Within r2SCAN+rVV10, the 121Sb Mössbauer spectrum of SrAu2BiSb (P21/m) is found to have an isomer shift against InSb (Sb) of 0.64 mm/s, a quadrupole coupling (Sb) of 2.82 mm/s, a field gradient Vzz (Sb) of -6.43 ×10²¹ V/m² and a field gradient's asymmetry (Sb) of 0.59. Within r²SCAN, Sb-121 Mossbauer data on Mg<sub>5</sub>Pd<sub>6</sub>Sb (Cmmm) is found to have an isomer shift against InSb (Sb) of 2.11 mm/s, a quadrupole coupling (Sb) of -1.04 mm/s, a field gradient Vzz (Sb) of 2.38 ×10²¹ V/m² and a field gradient's asymmetry (Sb) of 0.43. Sb-121 Mossbauer data on BaAu<sub>10</sub>Sb (Pmmm) was studied in r²SCAN, where its isomer shift against InSb (Sb) equals -4.84 mm/s, its quadrupole coupling (Sb) equals 6.74 mm/s, its field gradient Vzz (Sb) equals -15.4 ×10²¹ V/m² and its field gradient's asymmetry (Sb) equals 0.37. Within r2SCAN+rVV10, Sb-121 Mossbauer data on BaBi<sub>3</sub>Sb (P-1) is found to have an isomer shift against InSb (Sb) of -1.51 mm/s, a quadrupole coupling (Sb) of 16.03 mm/s, a field gradient Vzz (Sb) of -36.6 ×10²¹ V/m² and a field gradient's asymmetry (Sb) of 0.35. Within r2SCAN+rVV10, the 121Sb Mössbauer spectrum of PdAu2Bi2Sb2 (C2/m) is found to have an isomer shift against InSb (Sb) of -2.14 mm/s, a quadrupole coupling (Sb) of -0.78 mm/s, a field gradient Vzz (Sb) of 1.78 ×10²¹ V/m² and a field gradient's asymmetry (Sb) of 0.10. The 121Sb Mössbauer spectrum of Hf2ZrNi4Bi2Sb2 (I-42m) was studied in r²SCAN, where its isomer shift against InSb (Sb) equals 2.44 mm/s, its quadrupole coupling (Sb) equals 2.87 mm/s, its field gradient Vzz (Sb) equals -6.55 ×10²¹ V/m² and its field gradient's asymmetry (Sb) equals 0.02. Within r²SCAN, the 121Sb Mössbauer spectrum of Nb5Al2Sb (I4/mcm) is found to have an isomer shift against InSb (Sb) of 2.72 mm/s, a quadrupole coupling (Sb) of -3.32 mm/s, a field gradient Vzz (Sb) of 7.57 ×10²¹ V/m² and a field gradient's asymmetry (Sb) of 0.00. Within r²SCAN, the 121Sb Mössbauer spectrum of LiMo2SbO8 (C2/c) is found to have an isomer shift against InSb (Sb) of -5.13 mm/s, a quadrupole coupling (Sb) of 15.43 mm/s, a field gradient Vzz (Sb) of -35.2 ×10²¹ V/m² and a field gradient's asymmetry (Sb) of 0.33. Sb-121 Mossbauer data on Rb<sub>2</sub>LiSbBr<sub>6</sub> (Fm-3m) was studied in r2SCAN+rVV10, where its isomer shift against InSb (Sb) equals -9.91 mm/s and its quadrupole coupling (Sb) equals 0.00 mm/s. Within r²SCAN, Sb-121 Mossbauer data on Rh<sub>2</sub>SnSb (P2<sub>1</sub>/m) is found to have an isomer shift against InSb (Sb) of 1.31 mm/s, a quadrupole coupling (Sb) of -5.39 mm/s, a field gradient Vzz (Sb) of 12.3 ×10²¹ V/m² and a field gradient's asymmetry (Sb) of 0.85. Sb-121 Mossbauer data on Cs<sub>3</sub>AmSb<sub>2</sub>O<sub>6</sub> (P-3m1) was studied in r²SCAN, where its isomer shift against InSb (Sb) equals 0.44 mm/s, its quadrupole coupling (Sb) equals 12.49 mm/s, its field gradient Vzz (Sb) equals -28.5 ×10²¹ V/m² and its field gradient's asymmetry (Sb) equals 0.00. Sb-121 Mossbauer data on CaGaSb (Cmcm) was studied in r2SCAN+rVV10, where its isomer shift against InSb (Sb) equals 1.17 mm/s, its quadrupole coupling (Sb) equals 8.51 mm/s, its field gradient Vzz (Sb) equals -19.4 ×10²¹ V/m² and its field gradient's asymmetry (Sb) equals 0.30. Within r2SCAN+rVV10, the 121Sb Mössbauer spectrum of SbSI (Pnma) is found to have an isomer shift against InSb (Sb) of -6.88 mm/s, a quadrupole coupling (Sb) of 7.43 mm/s, a field gradient Vzz (Sb) of -17.0 ×10²¹ V/m² and a field gradient's asymmetry (Sb) of 0.16. Within r²SCAN, Sb-121 Mossbauer data on CsBaSbF<sub>6</sub> (P3) is found to have an isomer shift against InSb (Sb) of -8.43 mm/s, a quadrupole coupling (Sb) of 9.94 mm/s, a field gradient Vzz (Sb) of -22.7 ×10²¹ V/m² and a field gradient's asymmetry (Sb) of 0.00. Sb-121 Mossbauer data on Ba<sub>2</sub>CaSbO<sub>6</sub> (R-3) was studied in r²SCAN, where its isomer shift against InSb (Sb) equals 8.49 mm/s, its quadrupole coupling (Sb) equals -0.02 mm/s, its field gradient Vzz (Sb) equals 0.057 ×10²¹ V/m² and its field gradient's asymmetry (Sb) equals 0.00. Within r2SCAN+rVV10, Sb-121 Mossbauer data on CeAuSb (P6<sub>3</sub>/mmc) is found to have an isomer shift against InSb (Sb) of 1.22 mm/s and a field gradient's asymmetry (Sb) of 0.00.